{"compound": "RbK2Te3", "space_group": "Cmcm", "method": "r2SCAN+rVV10", "colour CIELAB (L*)": 61, "colour CIELAB (a*)": 5, "colour CIELAB (b*)": 22, "colour CIELAB (C*)": 23}
{"compound": "PdLi2H2", "space_group": "I4/mmm", "method": "DFT (r2SCAN)", "colour CIELAB (L*)": 80, "colour CIELAB (a*)": -2, "colour CIELAB (b*)": 12, "colour CIELAB (C*)": 12}
{"compound": "TiPt6Cu5", "space_group": "Cmmm", "method": "DFT (r2SCAN)", "colour CIELAB (L*)": 83, "colour CIELAB (a*)": -1, "colour CIELAB (b*)": 0.00, "colour CIELAB (C*)": 1}
{"compound": "InPdRh2Sc4", "space_group": "R-3m", "method": "DFT (r2SCAN)", "colour CIELAB (L*)": 65, "colour CIELAB (a*)": 5, "colour CIELAB (b*)": 1, "colour CIELAB (C*)": 5}